First-principles data

r2SCAN run on Ni3GeP [Cm, monoclinic] finished: average volume of nickel atoms by Bader partitioning = 10.8 Å^3, average volume of germanium atoms by Bader partitioning = 14.2 Å^3, average volume of phosphorus atoms by Bader partitioning = 13.7 Å^3
r2SCAN run on TaMnRu2 [Fm-3m, cubic] finished: average volume of tantalum atoms by Bader partitioning = 13.0 Å^3, average volume of manganese atoms by Bader partitioning = 10.6 Å^3, average volume of ruthenium atoms by Bader partitioning = 17.7 Å^3
r2SCAN run on La3Cu3Au2 [Cmcm, orthorhombic] finished: average volume of lanthanum atoms by Bader partitioning = 23.6 Å^3, average volume of copper atoms by Bader partitioning = 20.5 Å^3, average volume of gold atoms by Bader partitioning = 27.3 Å^3
r2SCAN run on GdYbAgS3 [C2/m] finished: average volume of silver atoms by Bader partitioning = 19.4 Å^3, average volume of gadolinium atoms by Bader partitioning = 16.4 Å^3, average volume of ytterbium atoms by Bader partitioning = 16.6 Å^3, average volume of sulfur atoms by Bader partitioning = 26.2 Å^3
r2SCAN run on ordered Ba0.5Ca0.5Pt [P-6m2, hexagonal] finished: average volume of barium atoms by Bader partitioning = 26.6 Å^3, average volume of calcium atoms by Bader partitioning = 15.6 Å^3, average volume of platinum atoms by Bader partitioning = 33.7 Å^3
r²SCAN+U run on fairfieldite (Ca2Mn(PO4)2·2H2O) finished: average volume of calcium atoms by Bader partitioning = 11.7 Å^3, average volume of manganese atoms by Bader partitioning = 10.1 Å^3, average volume of hydrogen atoms by Bader partitioning = 1.5 Å^3, average volume of phosphorus atoms by Bader partitioning = 2.8 Å^3, average volume of oxygen atoms by Bader partitioning = 14.8 Å^3
r²SCAN+rVV10 run on LiAlBr4 [I-4, tetragonal] finished: average volume of lithium atoms by Bader partitioning = 3.9 Å^3, average volume of aluminum atoms by Bader partitioning = 5.3 Å^3, average volume of bromine atoms by Bader partitioning = 42.2 Å^3
r²SCAN+rVV10 run on C12H14O3 [P-1, triclinic] finished: average volume of carbon atoms by Bader partitioning = 8.9 Å^3, average volume of hydrogen atoms by Bader partitioning = 6.5 Å^3, average volume of oxygen atoms by Bader partitioning = 17.3 Å^3
r2SCAN run on berthierite (FeSb2S4) [Pnma] finished: average volume of iron atoms by Bader partitioning = 11.1 Å^3, average volume of antimony atoms by Bader partitioning = 22.5 Å^3, average volume of sulfur atoms by Bader partitioning = 25.1 Å^3
r2SCAN run on Sc6Au5 [Immm, orthorhombic] finished: average volume of scandium atoms by Bader partitioning = 11.9 Å^3, average volume of gold atoms by Bader partitioning = 31.0 Å^3
r²SCAN+U run on Sc3CrO6 [R-3] finished: average volume of scandium atoms by Bader partitioning = 8.6 Å^3, average volume of chromium atoms by Bader partitioning = 7.7 Å^3, average volume of oxygen atoms by Bader partitioning = 13.3 Å^3
r²SCAN+rVV10 run on C8H6N4 [P-1, triclinic] finished: average volume of carbon atoms by Bader partitioning = 10.0 Å^3, average volume of hydrogen atoms by Bader partitioning = 6.0 Å^3, average volume of nitrogen atoms by Bader partitioning = 15.1 Å^3
r²SCAN+rVV10 run on RbHgCl3 [C2/m, monoclinic] finished: average volume of rubidium atoms by Bader partitioning = 26.9 Å^3, average volume of mercury atoms by Bader partitioning = 23.8 Å^3, average volume of chlorine atoms by Bader partitioning = 32.0 Å^3
r²SCAN+rVV10 run on RbPbCuBr4 [P21/m, monoclinic] finished: average volume of rubidium atoms by Bader partitioning = 28.7 Å^3, average volume of lead atoms by Bader partitioning = 24.6 Å^3, average volume of copper atoms by Bader partitioning = 14.5 Å^3, average volume of bromine atoms by Bader partitioning = 36.0 Å^3
r2SCAN run on La2Pd6BAs [R-3m, rhombohedral] finished: average volume of lanthanum atoms by Bader partitioning = 21.4 Å^3, average volume of palladium atoms by Bader partitioning = 19.3 Å^3, average volume of boron atoms by Bader partitioning = 6.1 Å^3, average volume of arsenic atoms by Bader partitioning = 19.7 Å^3
r2SCAN run on Ti11Au4Zn9 [Cmmm, orthorhombic] finished: average volume of titanium atoms by Bader partitioning = 11.8 Å^3, average volume of gold atoms by Bader partitioning = 23.4 Å^3, average volume of zinc atoms by Bader partitioning = 17.9 Å^3